Computed values

## MgV4O4(PO4)4 (#2)
HSE06 results
calculated least direct gap: 1.68 eV

## Rb2In2SnO6 (#12)
HSE06 results
calculated least direct gap: 3.88 eV
calculated band gap with spin-orbit coupling: 3.79 eV
calculated least direct gap with spin-orbit coupling: 3.88 eV

## TlInCr2O8 (#164)
HSE06 results
calculated least direct gap: 4.09 eV
calculated band gap with spin-orbit coupling: 4.02 eV
calculated least direct gap with spin-orbit coupling: 4.08 eV

## BaHfWN4 (#11)
r2SCAN results
calculated least direct gap: 2.39 eV
calculated band gap with spin-orbit coupling: 2.39 eV